DFT results

Formula, Space group, System, Method, Remark, Result
Li2SnF6, P321, +2% biaxial strain in the (10-10) plane, r²SCAN, -, atomic volume 11.6 Å3/atom
Ru₂BC, "P6̄m2, #187", -, EV93, "doubtful: the average over energy may be far from the value at the Fermi level itself, and can even change the other way", electronic density of states near the Fermi level (within about 0.4 eV) 0.388 states/eV per atom
Ga2Al3B3P8, P-6m2, -, r²SCAN+D3(BJ), -, enthalpy of formation 0.16 eV per atom
Au₅Li₄, "I4/mmm, #139", -, PET-MAD-S 1.6 (machine-learned potential), -, lowest ω_opt(Γ) (< 0 if imaginary) 35.83 cm-1
C₁₀H₂Cl₂O₂S₂, "P2₁/c, #14", at 8 GPa, rVV10, without LO-TO splitting, highest phonon wavenumber at q = 0 (without LO–TO splitting) 3249 cm-1
Sc₆Sn₂C, "P3̄m1, #164", -, r²SCAN, -, density ρ 4.616 g/cc; avg. NN distance rNN 2.445 angstrom; cell parameter a 6.393 angstrom; c 5.277 angstrom; average distance from the C site to its 6 nearest neighbors 2.230 angstrom
Ti₅Al₂C₃, "R3̄m, #166", -1% biaxial strain in the (11-20) plane, HSE12, -, electronic density of states near the Fermi level (within about 0.2 eV) 0.206 states/eV per atom
Ru₅InAl₄, "P4/mmm, #123", on the lattice of Fe5InAl4, MS0, -, electronic density of states near the Fermi level (within about 0.2 eV) 0.717 states/eV per atom
Cu₆GaSb, "Pmm2, #25", +6.75% shear strain between [001] and [100], PET-OMat-S (machine-learned potential), -, energy relative to the unstrained structure 9.547 meV per atom; shearing stress (τ) 3.199 GPa
BaScCoO6, P312, -, MACE-MPA-0 (machine-learned potential), -, bulk modulus B 91 GPa
Rb₂AgAuCl₅F, "Fmm2, #42", -, PBEsol+D3, -, atomic volume 25.5 Å3/atom
Fe5B2, C2/c, -, PBEsol, without LO-TO splitting, highest phonon wavenumber at q = 0 (without LO–TO splitting) 675 cm-1